Calculated properties

O [P42/mnm]; PBEsol+D3(BJ) (remark: doubtful: it relaxed to a cell whose proportions differ from the given one's by over 8%); magnetization M 1.00 μB per atom